First-principles data

[DFT (r2SCAN)] InGaZnO4 (amorphous, low density, 4.75 g/cm³), O atom (neighbours Ga at 1.85 Å (which has 3 O), Ga at 1.87 Å (5 O), Zn at 1.90 Å (4 O); 2.91 Å from the defect) at interstitial H (charge -1; as H on metal; nearest metals Ga at 1.5 Å, In at 3.0 Å, Ga at 3.2 Å, Ga at 3.4 Å and Ga at 3.5 Å) (remark: such values missed their lab check; a learned potential made the glass; usually not the lowest form at this charge): ¹⁷O QCC (C_Q) = 6.14 MHz, EFG asymmetry parameter η = 0.22